Simulation summary

[a collision-limit estimate on ωB97M-V//PBE0-D3(BJ)] gas-phase reaction [Ga(OMe)]2 → 2 Ga(OMe) (remark: not checked against measurements): log10(k∞,max/s⁻¹) at 200 °C = 5.0, log10(k∞,max/s⁻¹) at 300 °C = 7.2, log10(k∞,max/s⁻¹) at 400 °C = 8.8
[DFT-r2SCAN] rock-salt TiN (space group Fm-3m), P migration by the vacancy mechanism, path: the lowest for long-range travel, on N's site, paired with a vacancy of N (remark: a rival form or path lies close; not checked against measurements): lowest principal value of the elastic dipole difference, saddle point minus orientation-averaged ground state (positive = expansive) = 5.2 eV, ΔP2 (ΔP1 ≤ ΔP2 ≤ ΔP3), principal values of the saddle-point elastic dipole minus the orientation-averaged ground-state dipole, positive = expansive = 9.2 eV, ΔP_max, largest principal elastic dipole of the transition state after subtracting the orientation-averaged ground-state dipole (positive for dilatation of the crystal) = 22.2 eV
[r²SCAN+rVV10//rev-vdW-DF2] conversion of adsorbed BH3 and adsorbed fluorine into adsorbed BH2 and adsorbed HF on Rh(111) (remark: not checked against measurements; the slab's lower magnetic state isn't used): ΔEr (each adsorbed species calculated separately) = 0.35 eV
[vdW-DF2] clean RuAl(110) with adsorbed HfCl4, molecular adsorption, coverage 1.00 nm⁻² (remark: at best metastable, as a reacted form is lower in r2SCAN+rVV10): shortest Hf-Al bond length between adsorbate and surface = 2.67 angstrom